According to r2SCAN+rVV10, the etch step (*Ge)2(*GeH)SiF + HF(g) → (*Ge)2SiF2 + *GeH2 (HF breaking the Si-Ge dimer bond; Ge in place of three of the site's Si neighbours) on Si(100)(2×1)-H, one H atop each dimer atom (1.18 nm² surface cell) (remark: not checked against measurements) has a binding energy of the reactant on the surface before reaction (negative if bound) of -0.31 eV and a reaction energy relative to the separated reactants of -1.45 eV. According to rev-vdW-DF2//r2SCAN+rVV10, the etch step (*O)Si(OH)3 + HCOOH(g) → *OH + Si(OCHO)(OH)3(g) (HCOOH breaking the last Si-O back bond; once the site has reacted with 1 H2O) on hydroxylated α-quartz SiO2(0001) surface with a geminal silanol density of 9.7 OH/nm² (1.44 nm² surface cell) (remark: not checked against measurements) has a binding energy of the reactant on the surface before reaction (negative if bound) of -0.73 eV, an energy of reaction between the separated reactants and the separated products of 0.84 eV, a final-state energy before desorption, relative to the separated reactants of -0.22 eV and a desorption energy of the product molecule of 1.05 eV.